DFT results

At the r2SCAN meta-GGA level, PtGe2 (platinum germanide) (space group P21/c, No. 14) shows a principal component of the electric field gradient at the platinum site of 9.28 ×10²¹ V/m² and a Pt quadrupolar asymmetry parameter ηQ of 0.59.
According to r2SCAN meta-GGA, Sc4RhPt2Ag intermetallic (space group R-3m, No. 166) has a principal component of the electric field gradient at the platinum site of -1.65 ×10²¹ V/m² and a Pt quadrupolar asymmetry parameter ηQ of 0.00.
According to r2SCAN meta-GGA, Hf2Pd3Au4 intermetallic (space group C2/m, No. 12) has a principal component of the electric field gradient at the hafnium site of -3.63 ×10²¹ V/m², a Hf quadrupolar asymmetry parameter ηQ of 0.61, an abs(CQ) for Hf of 296 MHz and a highest NQR transition frequency for Hf of 60.9 MHz.
At the r2SCAN meta-GGA level, Cu6AuSn intermetallic (space group P-6m2, No. 187) shows a principal component of the electric field gradient at the gold site of -0.12 ×10²¹ V/m², an Au quadrupolar asymmetry parameter ηQ of 0.37, an abs(CQ) for Au of 1.58 MHz and a highest NQR transition frequency for Au of 0.810 MHz.
According to r2SCAN meta-GGA, Ac2IrHg intermetallic (space group R-3m, No. 166) has a principal component of the electric field gradient at the actinium site of 1.67 ×10²¹ V/m², a principal component of the electric field gradient at the iridium site of -8.32 ×10²¹ V/m², an Ir quadrupolar asymmetry parameter ηQ of 0.00, an abs(CQ) for Ir of 164 MHz and a highest NQR transition frequency for Ir of 82.1 MHz.
At the r2SCAN meta-GGA level, LaPtAl2Si (lanthanum platinum aluminum silicide) (space group I4mm, No. 107) shows a principal component of the electric field gradient at the platinum site of -6.35 ×10²¹ V/m² and a Pt quadrupolar asymmetry parameter ηQ of 0.00.
According to r2SCAN meta-GGA, HfAuZn intermetallic (space group P63/mmc, No. 194) has a principal component of the electric field gradient at the hafnium site of -12.0 ×10²¹ V/m², an abs(CQ) for Hf of 977 MHz, a highest NQR transition frequency for Hf of 209 MHz, a principal component of the electric field gradient at the gold site of 31.8 ×10²¹ V/m² and an Au quadrupolar asymmetry parameter ηQ of 0.00.
According to r2SCAN meta-GGA, Ca5Zn2Ga intermetallic (space group I4/mcm, No. 140) has a principal component of the electric field gradient at the zinc site of -2.28 ×10²¹ V/m², a Zn quadrupolar asymmetry parameter ηQ of 0.83, an abs(CQ) for Zn of 6.74 MHz and a highest NQR transition frequency for Zn of 1.83 MHz.
At the r2SCAN meta-GGA level, HfPt4Zn2In intermetallic (space group P4/mmm, No. 123) shows a principal component of the electric field gradient at the hafnium site of 2.00 ×10²¹ V/m², an abs(CQ) for Hf of 163 MHz, a highest NQR transition frequency for Hf of 34.9 MHz, a principal component of the electric field gradient at the platinum site of -15.1 ×10²¹ V/m² and a Pt quadrupolar asymmetry parameter ηQ of 0.61.
At the r2SCAN meta-GGA level, Sr2Rh3AuSn4 intermetallic (space group P-4m2, No. 115) shows a principal component of the electric field gradient at the gold site of 13.1 ×10²¹ V/m² and an Au quadrupolar asymmetry parameter ηQ of 0.00.
At the r2SCAN+rVV10 level, C8H20AuF6N4P (space group C2/m, No. 12) shows a principal component of the electric field gradient at the gold site of -100 ×10²¹ V/m², an Au quadrupolar asymmetry parameter ηQ of 0.09, an abs(CQ) for Au of 1327 MHz and a highest NQR transition frequency for Au of 665 MHz.
According to r2SCAN meta-GGA, IrZn4Ga intermetallic (space group C2/c, No. 15) has a principal component of the electric field gradient at the iridium site of 7.99 ×10²¹ V/m², an Ir quadrupolar asymmetry parameter ηQ of 0.19, an abs(CQ) for Ir of 158 MHz and a highest NQR transition frequency for Ir of 79.3 MHz.